We ran RPBE on a (001) slab of scheelite-type bismuth(III) arsenate (5.9 Å film) and found that its ionization potential is 7.2 eV. We ran PBEsol on the (010) surface of GeSiN2O [Cm] (9.0 Å film) and found that its ionization potential is 6.6 eV. When a (11-20) slab of GaAlBi2 [P3m1] (6.7 Å film) is calculated with PBE+D3, the ionization potential is 4.5 eV. We ran PBEsol on a (11-20) slab of wurtzite mercuric selenide (6.5 Å film) and found that its ionization potential is 5.5 eV. In experiments on HgSe (F-43m), the ionisation energy is 5.8 eV (photoelectric threshold). We ran PBEsol+D3(BJ) on an ultrathin sheet of InGaSe2 [R3m] (4 layers) (remark: doubtful) and found that its ionization potential is 4.7 eV. We ran PBE+D3(BJ) on a (110) slab of chalcopyrite AGS [I-42d] (4.1 Å film) and found that its ionization potential is 6.3 eV. When a (100) slab of thorium oxide sulfide [P4/nmm] (7.9 Å film) is calculated with TPSS, the ionization potential is 5.0 eV. We ran PBE+D3 on a sheet of In4Se3S [Cm] (1 layer) (remark: doubtful) and found that its ionization potential is 6.0 eV. We ran PBEsol on a (001) slab of Al2SiO5 [Cmcm] (13.6 Å film) and found that its ionization potential is 7.9 eV. We ran LDA on a (110) slab of chalcopyrite cadmium germanium diarsenide (12.6 Å film) and found that its ionization potential is 5.0 eV. When a (110) slab of rubidium auride [Pm-3m] (14.8 Å film) is calculated with HSE06@PBE, the ionization potential is 3.7 eV. When a (100) slab of zirconium titanate [C2/m] (5.2 Å film) is calculated with PBE, the ionization potential is 6.1 eV.